1. clean Pt(111), one impact of a neutral 6.8 eV Xe atom, incidence angle 45° from the surface normal, impact parameters 1.72 and 1.99 Å to two top-layer Pt atoms, slab at 0 K: r²SCAN molecular dynamics (remark: not checked against measurements; one trajectory, not a mean) KE of reflected Xe 4.58 eV, percentage of initial kinetic energy retained by the reflected xenon 67.4 %, polar exit angle θf of scattered Xe, measured from the normal 60 deg, change in flight direction of the Xe projectile on reflection 75 deg